First-principles data

Task: estimate the r²SCAN result for tetragonal LaOF.
Answer: ω_LO,max 544 cm-1

Q: What does r2SCAN and r2SCAN+rVV10 give for K3NbSe4 (space group Pnma)?
A: The ω_LO,max is 340 cm-1.

Q: What does r²SCAN give for KNOF2 (space group Pnma, #62)?
A: The ω_LO,max is 2065 cm-1.

Task: estimate the r²SCAN result for Na2Zn(SeO4)2·2H2O (space group P-1, #2).
Answer: ω_LO,max 3444 cm-1

Q: What does r²SCAN give for Sr2Ca3P4 (space group P21/c)?
A: The ω_LO,max is 315 cm-1.

Q: What does r²SCAN give for luzonite-type Ga3AlAs4?
A: The ω_LO,max is 370 cm-1.

Task: estimate the r2SCAN+rVV10 and PBEsol+U result for spinel Lu2MnSe4.
Answer: ω_LO,max 237 cm-1

Task: estimate the r2SCAN and HSE06 result for Ca2InRuO6 (space group C2/m).
Answer: ω_LO,max 774 cm-1

Task: estimate the r2SCAN and r2SCAN+rVV10 result for C5H9N2O8Y (space group C222_1, #20).
Answer: ω_LO,max 3481 cm-1

Q: What does r2SCAN+U and HSE06 give for Ba2YMoO6 (space group C2/m, #12)?
A: The ω_LO,max is 754 cm-1.

Task: estimate the r²SCAN result for BaSr11Al4O16F4 (space group P422).
Answer: ω_LO,max 823 cm-1

Task: estimate the r2SCAN and r2SCAN+rVV10 result for MoS2 (space group P6_3/mmc, #194) (remark: has imaginary modes).
Answer: ω_LO,max 472 cm-1

Task: estimate the r²SCAN result for BaCaTa2O7 (space group Immm, #71).
Answer: ω_LO,max 865 cm-1

Task: estimate the r2SCAN+U and HSE06 result for Cr2ReO6 (space group P4_2/mnm, #136).
Answer: ω_LO,max 791 cm-1

Task: estimate the r2SCAN+U and HSE06 result for HfVSi2O7 (space group C2).
Answer: ω_LO,max 1252 cm-1

Q: What does r²SCAN give for LaBiV2O8 (space group I-4m2, #119)?
A: The ω_LO,max is 937 cm-1.

Q: What does r²SCAN give for Sr2Te3O8 (space group C2/c, #15)?
A: The ω_LO,max is 789 cm-1.

Q: What does r2SCAN+U and PBEsol+U give for VSb2O5 (space group Pnma)?
A: The ω_LO,max is 1019 cm-1.

Task: estimate the r²SCAN result for Er2(C2O4)(HPO3)2·4H2O (space group P-1).
Answer: ω_LO,max 3700 cm-1

Q: What does r2SCAN+U and HSE06 give for Sr3TiV2O9 (space group C2)?
A: The ω_LO,max is 826 cm-1.

Task: estimate the r²SCAN result for BaScO2F (space group P4/mmm, #123).
Answer: ω_LO,max 655 cm-1

Task: estimate the r²SCAN result for HfZrGe2O8 (space group I-4m2, #119).
Answer: ω_LO,max 901 cm-1

Q: What does r2SCAN+rVV10 and PBEsol+U give for Mn3Sb4(N2H4)2(OH)2S8 (space group P-1, #2)?
A: The ω_LO,max is 3516 cm-1.

Q: What does r²SCAN give for YCuSeS (space group P3m1, #156)?
A: The ω_LO,max is 345 cm-1.